Formula & Symmetry & System & measured & Method & Remark & net magnetic moment μ [Bohr magnetons per atom] \\
\hline
tetragonal ZnPt$_4$Mn & P4/mmm & - & - & rev-vdW-DF2 & not the ground state & 0.66 \\
rhombohedral Ni$_2$Fe$_3$Pd$_2$ & R3m & - & - & r²SCAN & - & 1.57 \\
L12 PtFe$_3$ & Pm$\bar{3}$m & parallel spins & PtFe3 (Cu3Au type, Pm-3m): saturation moment per atom = 2.24 μB (0 K, ordered state) & r²SCAN & - & 2.32 \\
YCoF6 & R-3 & on the lattice of InCoF6 & - & GGA-PBEsol & - & 0.50 \\
Pt7Ni & Fm-3m & -3% uniaxial strain along [111], other dimensions held & - & r²SCAN & - & 0.36 \\
MnNi2As & P4/mmm & -1.6% biaxial strain in the (001) plane & - & MS-B86bl & - & 0.03 \\
rhombohedral CoCrF$_6$ & R$\bar{3}$ & - & - & HSE & - & 0.12 \\
cubic GaCoRuNb & F$\bar{4}$3m & constrained to the NbRuCoAl lattice & - & r²SCAN & - & 0.25 \\